Computed values

At the DFT-r2SCAN level, interstitial N at the Σ5 (310)[001] symmetric tilt grain boundary in fcc Cu (one N atom per 0.20 nm² of boundary, pulled along its normal at 0 K with the lateral lattice held, 40-site bicrystal 3.6 Å across at its narrowest with boundaries 12 Å apart, strain counted from the clean bicrystal's length, tension positive) shows a normal stress (at 0% strain) of -4.5 GPa, a normal stress (at 3% strain) of 1.2 GPa, a normal stress (at 6% strain) of 6.2 GPa, a normal stress (at 9% strain) of 8.7 GPa, a normal stress (at 12% strain) of 11.3 GPa and a normal stress (at 15% strain) of 12.7 GPa.